DFT results

r²SCAN run on AuSc4Se2S (space group P2/m) finished: main component Vzz of the EFG tensor at Au = 23.9 ×10²¹ V/m², Au-site field-gradient asymmetry parameter = 0.90, Au quadrupolar coupling magnitude = 315 MHz, position of the highest-frequency peak in the gold NQR spectrum = 178 MHz